boron migration along a Σ5 [001](310) symmetric tilt grain boundary of bcc-Mo by DFT-PBEsol (remark: the same calculation in r2SCAN missed its lab check) → activation energy Q for diffusion parallel to [001], incl. any defect formation 2.15 eV, activation energy Q for diffusion parallel to [1-30], incl. any defect formation 2.15 eV, minimum activation energy over directions, referenced to bulk diffusion 0.91 eV, E_a,gb(min) − E_a,bulk + ΔE_seg -2.50 eV
H diffusion along the Σ13 (320)[001] symmetric tilt grain boundary in fcc Cu by DFT-PBEsol (remark: the same calculation in r2SCAN missed its lab check) → activation energy Q for diffusion parallel to [001], incl. any defect formation 0.29 eV, activation energy Q for diffusion parallel to [2-30], incl. any defect formation 0.68 eV, minimum activation energy over directions, referenced to bulk diffusion -0.11 eV, E_a,gb(min) − E_a,bulk + ΔE_seg -0.37 eV
diffusion of Mo along the fcc Rh Σ5 (210)[001] symmetric tilt GB by DFT-PBEsol (remark: the same calculation in r2SCAN missed its lab check) → activation energy Q for diffusion parallel to [001], incl. any defect formation 2.33 eV, activation energy Q for diffusion parallel to [1-20], incl. any defect formation 2.60 eV, minimum activation energy over directions, referenced to bulk diffusion -1.90 eV, E_a,gb(min) − E_a,bulk + ΔE_seg -1.97 eV
Sc diffusion along the [1-210] symmetric tilt boundary with a (10-11) boundary plane in hcp Ru by DFT-PBEsol (remark: the same calculation in r2SCAN missed its lab check) → activation energy Q for diffusion parallel to [1-210], incl. any defect formation 3.84 eV, activation energy Q for diffusion parallel to [10-1-2], incl. any defect formation 4.74 eV, minimum activation energy over directions, referenced to bulk diffusion -1.24 eV, E_a,gb(min) − E_a,bulk + ΔE_seg -1.73 eV